According to DFT (r2SCAN), ordered K0.5Na0.5OCN (space group R3m, no. 160) has an electronic permittivity of 2.09, a lowest optical vibration at Γ of -3 cm⁻¹ and a highest vibration at Γ, with the longitudinal shift of 2326 cm⁻¹.